Calculated properties

formula	symmetry	case	method	result
Fe5Ir	C2/m, monoclinic	-	vdW-DF-C09	density of states within about 0.2 eV of the Fermi energy 0.778 states/eV per atom; electron spin polarization in an energy window around E_F 14.21 %; largest on-site spin moment 2.592 μ_B
BaAu	P63/mmc	-	SG4	density of states within about 0.2 eV of the Fermi energy 0.595 states/eV per atom; average Fermi velocity 4.416 10⁵ m/s; modulus of rigidity (Hill average) 15.97 GPa; E_Hill 42.11 GPa; stiffness matrix element C11 55.64 GPa; stiffness matrix element C12 29.57 GPa
Pt2Mo-type Ni2V	-	+2% uniaxial strain along [001]	LDA (VWN)	density of states within about 0.2 eV of the Fermi energy 0.867 states/eV per atom; average Fermi velocity 3.389 10⁵ m/s
FeNbW	Imma, orthorhombic	-	LDA	density of states within about 0.2 eV of the Fermi energy 1.233 states/eV per atom; electron spin polarization in an energy window around E_F -9.73 %; largest on-site spin moment 1.058 μ_B
InNi3Sn2	P6/mmm, hexagonal	-1.5% biaxial strain in the (0001) plane	SG4	density of states within about 0.2 eV of the Fermi energy 0.379 states/eV per atom; E_strained − E_unstrained 6.834 meV per atom; average of the two in-plane principal stresses (tension taken as positive) -4.378 GPa
La2Ag3AuSi4	C222	at 4.5 GPa	PBEsol	density of states within about 0.2 eV of the Fermi energy 0.241 states/eV per atom
NiRu3	Pmm2, orthorhombic	-	PBEsol	density of states within about 0.2 eV of the Fermi energy 0.999 states/eV per atom; average Fermi velocity 3.576 10⁵ m/s; modulus of rigidity (Hill average) 153.2 GPa; E_Hill 395.9 GPa; direction-averaged ω_p 5.970 eV; directionally averaged resistivity–mean free path product 6.265 10⁻¹⁶ Ω m²
InNiSb	F-43m, cubic	-	LDA	density of states within about 0.2 eV of the Fermi energy 0.361 states/eV per atom; average Fermi velocity 7.531 10⁵ m/s; modulus of rigidity (Hill average) 36.90 GPa; E_Hill 99.07 GPa; stiffness matrix element C11 167.9 GPa; stiffness matrix element C12 73.29 GPa